r2SCAN+rVV10 gives Ti(NMe2)4 adsorbed on Ir(111), with a quarter layer of O in fcc hollows (2×2) (intact molecule, surface coverage 0.98 nm^-2) (remark: partly dissociated, with a bond stretched by over 18%) a shortest adsorbate–surface N–Ir distance of 2.17 angstrom, a shortest adsorbate–surface Ti–O distance of 2.04 angstrom, a largest adsorption-induced change in Ti-N bond length of 0.428 angstrom, a largest adsorption-induced change in C-N bond length of 0.032 angstrom and a largest adsorption-induced change in C-H bond length of -0.016 angstrom.